Computed values

Formula, Symmetry, System, Functional, Result
Ta₄ReWTiMn, "Pmm2, No. 25", -, HSE06, ΔHf -0.05 eV per atom
Be₂Hg₃S₄Se, "Imm2, No. 44", -, MACE-MPA-0 (machine-learned potential), cell volume per atom 21.9 A^3/atom
TaWMo₂Si₂Ge₆, "Imm2, No. 44", -, MACE-MPA-0 (machine-learned potential), ΔHf -0.17 eV per atom
Nb₂Ga₃Si, "Fddd, No. 70", -, PBEsol, cell volume per atom 15.6 A^3/atom
Y₂PdPb, "P2₁/m, No. 11", -, PBEsol, ΔHf -0.74 eV per atom
ordered Ga₀.₂₅Al₀.₇₅P₀.₇₅As₀.₂₅, "R3m, No. 160", on the lattice of GaAl3P3Sb, PBEsol, Debye characteristic temperature from elastic data 451.1 K
Sc4CoCu3, P4/mmm, -, MACE-MPA-0 (machine-learned potential), stiffness matrix element C44 42.74 GPa; ν_VRH 0.287; polycrystalline longitudinal elastic wave velocity vl 5.197 km/s; isotropic aggregate VS 2.839 km/s; Debye characteristic temperature from elastic data 368.2 K
Sn₄PtS₁₀, "C2/m, No. 12", -, rev-vdW-DF2, ΔHf -0.52 eV per atom
Mn₄FeIr₃, "I4/mmm, No. 139", -, PBEsol+DMFT, largest screened d-shell local moment in the paramagnetic phase 3.234 μB; max. d-shell μ_inst 3.474 μB
TiIr2, Pnma, -, r2SCAN+D3(BJ)-ATM, ΔHf -0.81 eV per atom
Cu₂MgCl₄, "Fmm2, No. 42", -, PBEsol, lattice parameter a 7.547 Å; lattice constant b 7.554 Å; lattice parameter c 10.54 Å; D_calc 3.241 g/cm3; mean NN distance 2.303 Å
Co2Ag2Cu3, I4mm, -, PBEsol, average DOS within approximately ±0.2 eV of the Fermi level 0.883 states/eV per atom; spin polarization near EF -67.83 %; maximum atom-resolved spin moment 1.781 μB